Within r²SCAN+rVV10, triclinic ZnHPO<sub>4</sub>·H<sub>2</sub>O (P-1) is found to have an elastic constant (C24) of 4.2 GPa, an elastic constant (C25) of -0.2 GPa, an elastic constant (C26) of 11.0 GPa, an elastic constant (C34) of -2.1 GPa, an elastic constant (C35) of 9.5 GPa and an elastic constant (C36) of -2.9 GPa.